Experimentally, NaTaO3 (phase not stated) has a band gap of 4.0 eV (powder, NiO-loaded photocatalyst). DD-RSH-CAM with spin-orbit coupling gives tetragonal NaTaO3 in P4/mbm a calculated energy gap of 4.79 eV.